DFT results

We ran GGA-PBEsol on indium cluster (n = 5) on a bare TaN(100) substrate in the distorted cubic phase (putative global minimum, unreacted with the surface) (remark: the same calculation in r2SCAN+rVV10 missed its lab check; a soft, vacancy-free slab, unlike the real crystal) and found that its E_b/n relative to isolated adatoms (positive = attractive) is 0.30 eV, its detachment energy of one atom to an isolated adatom is 0.31 eV, its E_b/n relative to isolated gas-phase atoms (positive = bound) is 2.73 eV and its fragmentation energy, N → 3 + 2 atoms, both fragments adsorbed is 0.26 eV. We ran r2SCAN on HSE06 geometries on the complex formed by a F-for-O substitution and a N-for-O substitution in α-Al2O3 [#167] (charge -1, spin 1/2, about C1 symmetry, nucleus: O with 4 Al at 1.82 to 2.01 Å, 3.46 Å from the atom with the most spin) (remark: this charge is never the stable one; in a test radical the isotropic part was over 25% off the all-electron value) and found that its ¹⁷O Fermi contact term is -22.9 MHz and its A_dip(¹⁷O) (A∥ = A_iso + 2A_dip) is -1.30 MHz. We ran PBE0-D3(BJ)/SMD//B3LYP-D4 on the aqueous reaction H3PO4 + H4O7Si4 (SMILES O[Si]12O[SiH]3O[SiH](O[SiH](O3)O1)O2) → H7O11PSi4 (SMILES O=P(O)(O)O[Si]1(O)O[SiH]2O[SiH](O)O[SiH](O2)O1) (1 molar in pure water, molecules treated as undissociated, explicit solvent omitted) (remark: checked against only a few measurements) and found that its Gibbs free energy of reaction at 25 °C is -56.6 kJ mol⁻¹. We ran ωB97M-V/SMD//B3LYP-D4 on water attack on the Si-H bond of the SiH2(GeH3)-H cluster (model for SiGe), aided by NH3, in aqueous solution (3 additional explicit H₂O, etchant at 1 mol L⁻¹, associative reaction path) (remark: this method missed its lab check) and found that its electronic energy of the pre-reaction complex with respect to the separated reactants is -21.7 kJ mol⁻¹, its E_el(TS1) − E_el(separated reactants) for Si–O bond formation with H transfer is 22.5 kJ mol⁻¹, its electronic energy of the adduct intermediate relative to the separated reactants is 4.0 kJ mol⁻¹, its electronic energy of TS2 (Si–H bond cleavage and H transfer) relative to separated reactants is 48.9 kJ mol⁻¹ and its ΔE_el(separated reactants → product complex) is -59.3 kJ mol⁻¹. When the band of the bend of OH bonded to Ga (the lower in wavenumber of 2 such; one mode per cell) at the reacting site before the step O-H* + HfCl4 → O-HfCl3* + HCl on amorphous InGaZnO4 slab bearing 6.9 OH per square nanometer of surface (cell covering 1.2 square nanometres) is calculated with GGA-PBEsol (remark: such values missed their lab check in r2SCAN+rVV10; one small patch, and a learned potential made the glass), the ν̃_harm is 813 cm⁻¹. We ran r2SCAN+rVV10 on initially bare bixbyite Y2O3(111) after replacing 4.6 O per nm² with S (simulation cell with a 1.94 nm² cross-section parallel to the surface) (remark: a rebuilt layer, which a real surface needn't reach) and found that its back bonds broken per computational cell is 3. When the band of the rock of CH3 bonded to C (mixed with the twist of CH2 bonded to C and Zn; the lower in wavenumber of 2 such; 2 modes per cell) at the reacting site after the step O-H* + ZnEt2 → O-ZnEt* + C2H6 on hydroxylated monoclinic HfO2(-111), with 2.3 terminal OH and 2.3 bridging OH per nm² (1.3 nm² cell) is calculated with r2SCAN+rVV10 (remark: not checked against measurements; the product may have lower forms), the I_IR per cell (E ⊥ surface) is 1.2 km/mol. When the reaction Co(acac)3* → Co(CH3C(O)CHC(CH2)O)(acac)2* + H* on Si-terminated CoSi2(111) precovered with 2.0 acac per nm² (1.49 nm² cell, acac: acetylacetonate) is calculated with RPBE//rev-vdW-DF2 (remark: the reactant is unbound in this method, so this means little), the activation barrier relative to the adsorbed reactant is 2.00 eV. When an O atom (bonded to 3 In at 2.05 to 2.09 Å) in non-crystalline In-Zn oxide of metal composition In:Zn = 2:1 (defect-free quenched configuration #5) is calculated with r2SCAN meta-GGA (remark: such values missed their lab check; a learned potential made the glass), the nuclear quadrupole coupling constant C_Q of ¹⁷O is 5.27 MHz and the η (EFG) is 0.30. We ran TASK on substitutional N on the O site near the Si3N4 surface covered with SiO2 (0.3 Å deep in the a-Si3N4 layer measured from interface 2, bonded to 2 Si) (remark: one site in one model; one charge is only metastable; the glass itself may hold the carrier; the same calculation in HSE06 missed its lab check) and found that its ε(+1/0) − E_VBM, a-Si3N4 is -0.41 eV. When gaseous VCl3(OSiMe3) (name: trichloro(trimethylsiloxo)vanadium) is calculated with ωB97M-V without VV10//ωB97X-D3(BJ), the electric dipole moment is 3.98 D. We ran GGA-PBEsol on ZrO2 in the antipolar Pbca structure, dual-substituted on the cation sublattice with 3.12% Al and 3.12% V (fully relaxed, single Zr30AlVO64 SQS) (remark: not checked against measurements) and found that its energy referenced to the polar Pca21 structure is 0.5 meV per formula unit. We ran r2SCAN+rVV10 on r2SCAN geometries on one impact of a neutral 35 eV Ar atom on initially clean Si(100)-p(2×2) buckled-dimer surface with Cl at a coverage of 10.2 × 10¹⁴ cm⁻² (normal incidence, aimed 0.1 Å from the highest Si atom, on a line passing 1.85 Å from an Cl 1.0 Å above the top and 0.10 Å from an Si at the top, slab at 0 K) (remark: not checked against measurements; one trajectory, not a mean) and found that its lasting change in total energy on going from the undisturbed target and free incident particle to the relaxed target plus any departed particles at rest is 1.92 eV. We ran r2SCAN meta-GGA on interstitial Re in amorphous Cu50Ta50 (atom relaxed after insertion at the largest voids, unweighted mean over sites) (remark: not checked against measurements; a learned potential made the glass) and found that its E_sol (ref. bulk Re) is 0.70 eV. We ran HSE06 on r2SCAN geometries on a Zn atom (bonded to 4 O at 1.96 to 2.05 Å) in amorphous Ga-Zn oxide (Ga:Zn = 2:1) (defect-free, quenched sample 4) (remark: such values missed their lab check; a learned potential made the glass; the sign means little, as η is near 1) and found that its ⁶⁷Zn quadrupolar coupling constant C_Q is -17.7 MHz. We ran r2SCAN meta-GGA on a Ga atom (bonded to 5 O; 3.98 Å from the defect) at an O vacancy (charge +2; the missing O was bonded to 1 In and 2 Ga; nearest metals Ga at 1.8 Å, In at 1.9 Å, Ga at 2.9 Å, Ga at 3.2 Å and In at 3.7 Å) in non-crystalline In-Ga oxide of metal composition In:Ga = 1:1 (remark: not checked against measurements; a learned potential made the glass; without the cell's charged background, about 0.2 eV higher per unit of positive charge; with the core hole its sign may differ) and found that its initial-state Ga 1s core-level binding energy shift relative to the Ga average in the defect-free film is 0.05 eV and its Ga 1s binding energy shift in the initial-state approximation, relative to the same atom without the defect is -0.09 eV.